Simulation summary

Ge_Ti defect 4.5 Å below the Ti(0001) surface by rev-vdW-DF2 (remark: magnetic, but relaxed without spin) -> height of the germanium atom over the uppermost atoms of the pristine surface -4.51 Å, off-site displacement of Ge 0.02 Å, Ge–Ti NN distance 2.79 Å, q_Bader(Ge) -1.67 e, max. host atom displacement 0.22 Å